DFT results

crystal & case & method & remark & log10(k$_1$/s⁻¹), forward step, T = 200 °C & log10(k$_1$/s⁻¹), forward step, T = 300 °C & log10(k$_1$/s⁻¹), forward step, T = 400 °C & 300 °C reverse rate constant per site at unit coverages, log10(k/s⁻¹) \\
\hline
CH$_3$OH(ads) → CH$_3$O(ads) + H(ads) on acetylacetonate-covered Ru(0001) (2.5 ligands/nm²) & 1.59 nm² cell, acac: acetylacetonate & harmonic transition-state theory on r²SCAN+rVV10//rev-vdW-DF2 & the same calculation in rev-vdW-DF2 missed its lab check on clean surfaces' barriers & 7.3 & 8.5 & 9.3 & 3.8 \\